Computed values

According to r²SCAN+U, MgNiMnO4 [P4122] (element: Mg) has an energy above rivals once emptied of Mg of 166 meV per atom.